Calculated properties

C26H22Bi2Br6S4 (P-1, #2)
functional: r²SCAN+rVV10
exfoliation energy normalised by in-plane area: 12.7 meV/Å²
exfoliation energy: 26 meV per atom
monolayer ionization energy: 5.39 eV

AcMgPbI (R-3m, #166)
functional: r²SCAN+rVV10
exfoliation energy normalised by in-plane area: 11.2 meV/Å²
exfoliation energy: 28 meV per atom
monolayer ionization energy: 4.34 eV

Mg3Si4O10(O2) (Cc, #9)
functional: r²SCAN+rVV10
exfoliation energy normalised by in-plane area: 9.1 meV/Å²
exfoliation energy: 12 meV per atom
E_exf (unrelaxed layer): 14.3 meV/Å²
monolayer ionization energy: 7.84 eV
monolayer electron affinity χ: 3.91 eV

NiRh2F12 (P-1)
functional: r²SCAN+U+rVV10
exfoliation energy normalised by in-plane area: 18.2 meV/Å²
exfoliation energy: 28 meV per atom
monolayer ionization energy: 8.94 eV
monolayer electron affinity χ: 8.55 eV

Bi2TeS5 (Cmcm)
functional: r²SCAN+rVV10
exfoliation energy normalised by in-plane area: 23.5 meV/Å²
exfoliation energy: 102 meV per atom
exfoliation energy E_exf referenced to a more stable stacking sequence: 25.0 meV/Å²

C14H10CdO6 (P2/c, #13)
functional: r²SCAN+rVV10
exfoliation energy normalised by in-plane area: 27.8 meV/Å²
exfoliation energy: 43 meV per atom
E_exf (unrelaxed layer): 34.2 meV/Å²
monolayer ionization energy: 5.34 eV

Ac(NO3)(OH)2 (P21, #4)
functional: r²SCAN+rVV10
exfoliation energy normalised by in-plane area: 60.5 meV/Å²
exfoliation energy: 89 meV per atom
E_exf (unrelaxed layer): 81.0 meV/Å²

UO2Cl (Cmcm, #63)
functional: r²SCAN+rVV10
exfoliation energy normalised by in-plane area: 14.5 meV/Å²
exfoliation energy: 29 meV per atom
monolayer ionization energy: 6.84 eV

ZrSnF6 (Cmme, #67)
functional: r²SCAN+rVV10
exfoliation energy normalised by in-plane area: 23.8 meV/Å²
exfoliation energy: 63 meV per atom
E_exf (unrelaxed layer): 42.3 meV/Å²

Ta2PdTe7 (C2/m)
functional: r²SCAN+rVV10
exfoliation energy normalised by in-plane area: 23.3 meV/Å²
exfoliation energy: 89 meV per atom
density of states D(E_F) of the free-standing layer: 0.14 per eV per atom
monolayer band overlap: 0.03 eV
work function of the layer: 4.68 eV

Bi2SnTe4 (R-3m, #166)
functional: r²SCAN+rVV10
exfoliation energy normalised by in-plane area: 18.9 meV/Å²
exfoliation energy: 46 meV per atom
monolayer ionization energy: 5.22 eV

Pt2VS6 (P-1, #2)
functional: r²SCAN+rVV10
exfoliation energy normalised by in-plane area: 20.5 meV/Å²
exfoliation energy: 70 meV per atom
exfoliation energy E_exf referenced to a more stable stacking sequence: 21.0 meV/Å²